First-principles data

Within MGGAC, Sc3TiO (Pm-3m) (on the lattice of Sc3SnO) is found to have a theoretical energy band gap of 0.00 eV.
Sn3SeTe2 (#139) was studied in DFT (PBEsol), where its atomic volume equals 29.6 Å³ per atom.
NbMoTe4 (Amm2) (+1.6% uniaxial strain along [100]) was studied in r2SCAN+rVV10, where its longest Nb bond length in the first coordination shell equals 2.793 angstrom and its average transverse strain equals -0.516 %.
Nd2MnO4 (#139) was studied in DFT (PBEsol), where its atomic volume equals 13.0 Å³ per atom.